When dissolved Sn in NbSi2 [P6222] (rich limits set by the pure elements or spontaneous vacancies, ignoring other compounds) is calculated with optB86b-vdW on r2SCAN geometries (remark: the same calculation in r2SCAN missed its lab check), the equilibrium activation energy for diffusion by the Si vacancy mechanism, relative to its most stable site (Nb-rich limit) is 2.14 eV and the activation energy for Si-vacancy-mediated diffusion at equilibrium under Si-rich conditions, referenced to the most stable site is 2.94 eV.
When Mg solute in TiSi₂ [#63] (chemical potentials bounded by the elemental phases or spontaneous vacancy formation, competing compounds not considered) is calculated with RPBE on r2SCAN geometries (remark: the same calculation in r2SCAN missed its lab check), the equilibrium activation energy for diffusion by the Si vacancy mechanism, relative to its most stable site (Ti-rich limit) is 0.65 eV and the activation energy for Si-vacancy-mediated diffusion at equilibrium under Si-rich conditions, referenced to the most stable site is 1.34 eV.
We ran r2SCAN meta-GGA on Sc solute in RuSi [#221] (chemical potentials bounded by the elemental phases or spontaneous vacancy formation, competing compounds not considered) (remark: this method missed its lab check) and found that its equilibrium activation energy for diffusion by the Si vacancy mechanism, relative to its most stable site (Ru-rich limit) is 3.56 eV and its activation energy for Si-vacancy-mediated diffusion at equilibrium under Si-rich conditions, referenced to the most stable site is 3.83 eV.